DFT results

* rhombohedral titanium vanadium molybdenum oxide TiV2MoO6 (space group R3, #146), biaxially strained by -1.2% in the (11-20) plane: PET-OMat-S (machine-learned potential) (remark: without LO-TO splitting) highest phonon wavenumber at q = 0 (without LO–TO splitting) 632 1/cm
* rhombohedral Bi4SeTe5 (space group R-3m, #166), -1.6% uniaxial deformation along [1-100]: rVV10 (remark: without LO-TO splitting) highest phonon wavenumber at q = 0 (without LO–TO splitting) 141 1/cm
* FrK3Br4 (space group Cmmm): HSE06 (remark: without LO-TO splitting) highest phonon wavenumber at q = 0 (without LO–TO splitting) 123 1/cm
* cubic Nb-Rh compound Nb3Rh (space group Pm-3n, #223), +1% [110] uniaxial strain, lateral dimensions fixed: PBEsol (remark: without LO-TO splitting) highest phonon wavenumber at q = 0 (without LO–TO splitting) 280 1/cm
* Sr3InO (space group Pm-3m): PBEsol (remark: without LO-TO splitting) highest phonon wavenumber at q = 0 (without LO–TO splitting) 220 1/cm
* monoclinic scandium yttrium gallium nitride Sc2YGaN4 (space group C2/m, #12): PET-OMat-S (machine-learned potential) (remark: without LO-TO splitting) highest phonon wavenumber at q = 0 (without LO–TO splitting) 615 1/cm
* IrRhPt10 (space group C2/m), +4.5% biaxial strain in the (001) plane: PBEsol (remark: without LO-TO splitting) highest phonon wavenumber at q = 0 (without LO–TO splitting) 192 1/cm
* rhombohedral magnesium zirconium nitride MgZrN2 (space group R-3m, #166), at 15 GPa: PBEsol (remark: without LO-TO splitting) highest phonon wavenumber at q = 0 (without LO–TO splitting) 673 1/cm
* tetragonal Nb-Ni-Cu compound NbNiCu2 (space group P4mm, #99), in the MoNiCu2 lattice: HISS (remark: without LO-TO splitting) highest phonon wavenumber at q = 0 (without LO–TO splitting) 281 1/cm
* orthorhombic yttrium indium telluride YInTe2 (space group Amm2, #38): PBEsol (remark: without LO-TO splitting) highest phonon wavenumber at q = 0 (without LO–TO splitting) 169 1/cm
* tetragonal Cd2GeP4Sn (space group I-4, #82), biaxially strained by +3.6% in the (100) plane: PBEsol (remark: without LO-TO splitting) highest phonon wavenumber at q = 0 (without LO–TO splitting) 342 1/cm
* trigonal barium gold zinc arsenide Ba3Au2Zn2As4 (space group P-3m1, #164), -1.5% uniaxial deformation along [1-100]: BEEF-vdW (remark: without LO-TO splitting) highest phonon wavenumber at q = 0 (without LO–TO splitting) 187 1/cm